Simulation summary

HgAl$_2$O(BO$_3$)$_2$ (No. 155), (0001)-oriented surface by r²SCAN (remark: may be polar) -> surface formation energy 1.35 J m⁻²
MoSi2-type Ti2Pd (I4/mmm) by r²SCAN -> ΔH$_f$ -0.45 eV atom⁻¹